amorphous HfO2 surface bearing 6.7 OH groups per nm², full inhibitor layer of isopropanol (bound by iPrOH + OH* → C3H7O* + H2O), A = 1.19 nm², θ = 5.0 molecules nm⁻²
functional: ωB97M-V//r²SCAN+rVV10
remark: r2SCAN+rVV10 missed its lab check on layers' densities and losses; one patch of a glass that a learned potential made; the full layer is unfavourable at 200 °C and 100 Pa
mean per-molecule reaction energy (ΔE): -0.11 eV
reaction energy for returning the most weakly bound molecule to the layer: 0.08 eV